First-principles data

(001)-oriented BaPtGa surface in P2_13, film thickness 3.4 Å; HSE06 (remark: doubtful: it includes the strain energy of another functional's geometry); surface energy σ: 0.77 J/m²
(101)-oriented BaCo2Si2 surface in I4/mmm, film thickness 11.1 Å; LDA (remark: doubtful: it includes the strain energy of another functional's geometry); surface energy σ: 1.59 J/m²
(11-20)-oriented Hf4GaSnN2 surface in P-6m2, film thickness 6.4 Å; r2SCAN; surface energy σ: 1.73 J/m²
(001)-oriented Ti2RhSi2 surface in C2/m, film thickness 7.9 Å; LDA (remark: doubtful: it includes the strain energy of another functional's geometry); surface energy σ: 2.55 J/m²
(0001)-oriented TaNb2Co9 surface in R-3m, film thickness 12.3 Å; MACE-MPA-0 (machine-learned potential); surface energy σ: 2.25 J/m²
(001)-oriented Ni4Al surface in I4/m, film thickness 7.1 Å; PET-OMat-S (machine-learned potential); surface energy σ: 2.30 J/m²
(110)-oriented Cu8In surface in I4/mmm, film thickness 11.0 Å; r2SCAN; surface energy σ: 1.80 J/m²
(0001)-oriented Cu2Ni3Ge2 surface in R-3m, film thickness 12.3 Å; r²SCAN+rVV10; surface energy σ: 1.47 J/m²
(111)-oriented L12 YPd3 surface in Pm-3m, film thickness 7.0 Å; PBEsol; surface energy σ: 1.61 J/m²
titanium monosilicide (TiSi) in Cmmm, (100) facet, film thickness 16.2 Å; PBEsol; surface energy σ: 1.74 J/m²
(110)-oriented MgYPt2 surface in P4/mmm, film thickness 7.3 Å; HSE12+SOC (remark: doubtful: it includes the strain energy of another functional's geometry); surface energy σ: 1.12 J/m²
(11-20)-oriented NiAgCu5 surface in R3m, film thickness 6.5 Å; r²SCAN+rVV10 (remark: doubtful: it includes the strain energy of another functional's geometry); surface energy σ: 1.85 J/m²
(110)-oriented AuAl surface in I4/mcm, film thickness 12.3 Å; r²SCAN+SOC (remark: doubtful: it includes the strain energy of another functional's geometry); surface energy σ: 0.79 J/m²
(001)-oriented Rh2Sn surface in Pnma, film thickness 16.0 Å; SOGGA (remark: doubtful: it includes the strain energy of another functional's geometry); surface energy σ: 1.96 J/m²
BaRhIn2 in Cmcm, (001) surface, 4.0 Å film; r2SCAN; surface energy σ: 0.90 J/m²
CaSnO3 in Cmcm, (110) surface, 6.0 Å film; LDA (remark: doubtful: it includes the strain energy of another functional's geometry); surface energy σ: 1.46 J/m²
LuB2C in Pbam, (100) surface, 13.3 Å film; HSE06 (remark: doubtful: it includes the strain energy of another functional's geometry); surface energy σ: 2.79 J/m²
RuIr4Co3 in P4/mmm, (110) surface, 3.7 Å film; r²SCAN+rVV10 (remark: doubtful: it includes the strain energy of another functional's geometry); surface energy σ: 3.10 J/m²
(100)-oriented Rh2PdSn surface in I4/mmm, film thickness 4.1 Å; PET-OMAD-S (machine-learned potential); surface energy σ: 1.79 J/m²
Mg4CuIn in C2/c, (100) surface, 7.6 Å film; WC (remark: doubtful: it includes the strain energy of another functional's geometry); surface energy σ: 1.05 J/m²
(010)-oriented LuNi surface in Pnma, film thickness 8.0 Å; SOGGA (remark: doubtful: it includes the strain energy of another functional's geometry); surface energy σ: 1.67 J/m²
(010)-oriented MgHg2S3 surface in Imm2, film thickness 12.3 Å; PET-MAD-S 1.6 (machine-learned potential); surface energy σ: 0.26 J/m²
(110)-oriented Sr2PtH6 surface in Cmce, film thickness 10.3 Å; optB88-vdW (remark: doubtful: it includes the strain energy of another functional's geometry); surface energy σ: 0.80 J/m²
(101)-oriented La2Zr2O5Te2 surface in I4/mmm, film thickness 4.1 Å; r2SCAN; surface energy σ: 0.77 J/m²
(10-10)-oriented HfIrIn surface in P-62m, film thickness 22.1 Å; HSEsol (remark: doubtful: it includes the strain energy of another functional's geometry); surface energy σ: 2.18 J/m²
(001)-oriented Rb2Te5 surface in C2/m, film thickness 15.3 Å; r2SCAN; surface energy σ: 0.18 J/m²
(100)-oriented Sr2Pt4Si3 surface in I-4m2, film thickness 4.1 Å; HSE06 (remark: doubtful: it includes the strain energy of another functional's geometry); surface energy σ: 1.07 J/m²
(010)-oriented LiMgInO3 surface in Imm2, film thickness 6.4 Å; r2SCAN; surface energy σ: 1.02 J/m²
(010)-oriented ordered Cd0.8Hg0.2S0.8Te0.2 surface in Cm, film thickness 8.4 Å; r²SCAN+rVV10 (remark: doubtful: it includes the strain energy of another functional's geometry); surface energy σ: 0.46 J/m²
β-PbO2 in P42/mnm, (110) surface, 7.1 Å film; SevenNet-l3i5 (machine-learned potential); surface energy σ: 0.65 J/m²
(010)-oriented Ag2HgSiSe3Te surface in Cm, film thickness 8.3 Å; r2SCAN; surface energy σ: 0.25 J/m²
(010)-oriented CaMg2S3 surface in Immm, film thickness 5.4 Å; SCAN+rVV10 (remark: doubtful: it includes the strain energy of another functional's geometry); surface energy σ: 0.52 J/m²